formula  space group  method  calculated lowest direct bandgap [eV]  experiment
LiNbO3-type ZnSnO3  R3c  HSE06  3.21  band gap 3.4 eV